Simulation summary

Formula  Symmetry  Case  Method  Remark  Substitution energy [eV]
Ca2PdNi3As4  P-4m2  In substituting for Pd, 1 in 4  AM05  doubtful: it includes the strain energy of another functional's geometry  1.19
LiScTi2O6  Pmc21  Zn substituting for Li, 1 in 4  PBEsol  -  2.80
IrGa4Al  I4/mcm  Li substituting for Ga, 1 in 16  SOGGA  doubtful  0.13
Rb₂LiAsO₄  Cmc2₁, no. 36  nitrogen substituting for oxygen (site 3 of 3), substituted fraction x = 1/24  optB88-vdW  doubtful: it includes the strain energy of another functional's geometry  4.65
MoFeRh₁₄  P4/mmm, no. 123  palladium substituting for rhodium (site 2 of 5), substituted fraction x = 1/28  BEEF-vdW  doubtful: it includes the strain energy of another functional's geometry  -0.02
Ga₇AlN₅P₃  Pm, no. 6  carbon substituting for nitrogen (site 1 of 5), substituted fraction x = 1/10  SevenNet-l3i5 (machine-learned potential)  -  1.67
Sn3GeSSe7  P3m1  Br substituting for Se (site 6 of 7), 1 in 21  r2SCAN+rVV10  doubtful: it includes the strain energy of another functional's geometry  -0.35
Ni3In2Se2  R-3m  Fe substituting for Ni, 1 in 12  HSE06  doubtful: the cells may be in different spin or electronic states, so their differences needn't come from the stated change  0.08
RbLi₂BiCl₆  R3̄, no. 148  lead substituting for bismuth, substituted fraction x = 1/4  LDA  doubtful: it includes the strain energy of another functional's geometry  0.96
Ni₅B₃  Fmmm, no. 69  zinc substituting for nickel (4-fold site), substituted fraction x = 1/20  r2SCAN  -  1.10
Pd6SnBi2  Cm  Ga substituting for Sn, 1 in 4  BEEF-vdW  doubtful: it includes the strain energy of another functional's geometry  0.16
Cs₂CaI₄  I4/mmm, no. 139  chlorine substituting for iodine (2-fold site), substituted fraction x = 1/20  PBEsol  -  -0.71
InSb₂S₄F  -  germanium substituting for antimony (5-fold site) in a sheet, substituted fraction x = 1/8  r2SCAN  -  0.64
Fe₃Ni₄Al  C2/m, no. 12  copper substituting for aluminum, substituted fraction x = 1/4  PET-OMat-S (machine-learned potential)  -  1.22
rhombohedral BiAlO₃  R3c, no. 161  palladium substituting for aluminum, substituted fraction x = 1/8  HSE06  -  8.09
B₂PSb  R3m, no. 160  arsenic substituting for phosphorus (site 2 of 2), substituted fraction x = 1/18  HSE06  doubtful: it includes the strain energy of another functional's geometry  0.34
W₂SnS₄Se₂  P1, no. 1  chlorine substituting for sulfur (site 4 of 4), substituted fraction x = 1/16  rev-vdW-DF2  doubtful: it includes the strain energy of another functional's geometry  -0.24
Nb₂AlC MAX phase  -  beryllium substituting for aluminum, substituted fraction x = 1/8  r2SCAN  -  1.38
Sr₂SnO₄  P4₂/ncm, no. 138  hafnium substituting for tin, substituted fraction x = 1/4  MS0  doubtful: it includes the strain energy of another functional's geometry  -5.70
SrAl4O7  C2/c  Ag substituting for Sr, 1 in 4  WC  doubtful: it includes the strain energy of another functional's geometry  8.16
WFePd₆  P4/mmm, no. 123  nickel substituting for iron, substituted fraction x = 1/4  PBEsol  doubtful  -0.10
La₄Ga₃Sn  Pmm2, no. 25  germanium substituting for gallium (site 1 of 3), substituted fraction x = 1/12  HSE06  -  -0.65
YSi3  I4/mmm  Mo substituting for Y (12-fold site), 1 in 8  PBEsol  -  3.10
NaZr₂AsTe₂  R3̄m, no. 166  tantalum substituting for zirconium, substituted fraction x = 1/8  r2SCAN  -  2.24
AA-stacked graphite (C)  -  boron on a lattice site, substituted fraction x = 1/36  MS-PBEl  doubtful: it includes the strain energy of another functional's geometry  1.04
Cu₂Al₃  P3̄m1, no. 164  iridium substituting for aluminum (11-fold site), substituted fraction x = 1/18  optB86b-vdW  doubtful: it includes the strain energy of another functional's geometry  -1.38
Ag₃AsO₄  P4̄3n, no. 218  sodium substituting for arsenic, substituted fraction x = 1/4  HSE06  -  8.62
Ti2NbTa2C5  R-3m  Hf substituting for Ti, 1 in 8  HSE06  doubtful: it includes the strain energy of another functional's geometry  0.16
Hg₄SSe₃  P3m1, no. 156  antimony substituting for sulfur, substituted fraction x = 1/4  PBEsol  -  1.11
PdZnIn4  P4/mmm  Tl substituting for In, 1 in 16  r2SCAN+SOC  doubtful: it includes the strain energy of another functional's geometry  0.50
ScIn₃Ga₄N₈  Pm, no. 6  oxygen substituting for nitrogen (site 8 of 8), substituted fraction x = 1/16  HSE06  doubtful: it includes the strain energy of another functional's geometry  -1.32
PtNi3Si5  P3m1  Ga substituting for Si (site 5 of 5), 1 in 20  PBEsol  -  0.33